First-principles data

## hexagonal Ge2Sb2Te5 [P-3m1], +2% uniaxial strain along [11-20]
GW (G0W0@PBE) results
calculated band gap: 0.3 eV
expt.: unstrained Ge2Sb2Te5 (hexagonal, P-3m1): optical gap = 0.5 eV

## NiCu2Al [F-43m]
SevenNet-0 (machine-learned potential) results
remark: without LO-TO splitting
highest zone-center phonon frequency: 273 cm⁻¹

## Lu3NbO7 [Cmcm]
DFT-PBE results
volume: 13 Å³ per atom

## hafnium silicon telluride, 2D sheet
DFT-PBEsol results
lowest optical phonon at the zone centre (negative if imaginary): 59.69 cm⁻¹

## AlBNAs [R3m], biaxial ε∥ = -0.75%, (0001) plane
DFT-r2SCAN results
energy relative to the unstrained cell: 1.907 meV/atom
mean in-plane stress, positive in tension: -3.257 GPa

## rock-salt niobium carbide, at the lattice parameters of NbN
WC results
density of states within about 0.2 eV of the Fermi level: 0.343 states/eV per atom
mean Fermi velocity: 8.486 10⁵ m/s

## Fe7Co5Ni2 [Cmmm]
DFT-PBE results
density of states within about 0.4 eV of the Fermi level: 0.949 states/eV per atom
spin polarisation near the Fermi level: -67.58 %
largest spin moment on one atom: 2.809 μB

## Cd2ZnS2Se [Cm]
HSE06@PBE results
calculated smallest direct gap: 2.015 eV

## VAsBr, 2D sheet
DFT-PBEsol results
remark: doubtful
work function: 4.7 eV

## titanium disulfide, 2D sheet
SevenNet-l3i5 (machine-learned potential) results
mean in-plane Young's modulus of the sheet: 65.35 N/m

## TiCr2MoN4 [Pmm2]
PW91 results
remark: doubtful: the smearing may have much effect on the result
net magnetic moment: 0.0 μB per atom

## SrAl2SnO6 [I-42m]
DFT-HSE06 results
calculated smallest direct gap: 2.345 eV

## SrAl2TiO6 [I-42m]
SCAN results
hole mass (harmonic mean over directions): 1.044 m_e

## MoCoSi4 [R-3m]
DFT-PBE results
formation energy: -0.2 eV per atom

## MgZn2O3 [P3m1], P3m1 ordering, 33% unlike pairs
DFT-PBEsol results
formation energy: -1.9 eV per atom

## CdZrH6 [R-3m]
DFT-PBEsol results
volume: 7 Å³ per atom